non-spin-polarized r2SCAN+rVV10//rev-vdW-DF2 gives the reaction CCCHCCC* → CHCCC* + C2* on Mo(321) (remark: the same calculation in rev-vdW-DF2 missed its lab check; these minima needn't be the lowest) a forward barrier height from the neighbouring reactant-side minimum to the transition state of 0.409 eV and a reverse activation barrier from the local minimum immediately after the transition state of 1.006 eV.